Computed values

Calculations on CsMgBr3 (caesium magnesium bromide) in P63/mmc, hexagonal with PET-OMat-S (machine-learned potential) yield a softest optical mode frequency at q = 0 (negative if unstable) of 21.49 1/cm.